DFT results

CaZrIr2Al [I-4m2] | DFT-PBEsol | compression modulus 128 GPa
NbPt6Sn [P4/mmm], neutral Pt-on-Nb antisite, 32-atom cell | DFT (r2SCAN) | density of states within about 0.4 eV of the Fermi energy 0.511 states/eV per atom
La8GeSe7 [I4/mmm], P substituting for Se (site 2 of 2), 1 in 14 | DFT-PBEsol | density of states within about 0.4 eV of the Fermi energy 0.514 states/eV per atom
Co2Cu2Al [I4/mmm] | PBEsol+DMFT | maximum PM-phase persistent d-shell moment 0.479 μB | largest instantaneous d-electron local moment 1.421 μB | m*/m_band 1.908